DFT results

Formula; Case; Method; Remark; Isotropic hyperfine constant a(²⁹Si) [MHz]; Anisotropic ²⁹Si hyperfine constant b (A∥ = a + 2b) [MHz]
diamond cubic silicon; germanium–zinc defect pair (Ge_{Si}–Zn_{Si}), charge +1, spin 3/2, about C3v symmetry, nucleus: Si with 4 Si at 2.36 Å, 6.01 Å from the atom with the most spin, mean of 3 alike; r2SCAN on HSE06 geometries; "the ground state is unsure; probably depends on the cell's size; sensitive to the k-mesh; the isotropic part lacks core polarization"; -4.20; -1.47